Calculations on MnSn in P6₃/mmc with PBE yield a net magnetization of 0.00 Bohr magnetons per atom.

With PBE, we obtain for Ti₂MoAl in Fm-3m a net magnetization of 0.00 Bohr magnetons per atom.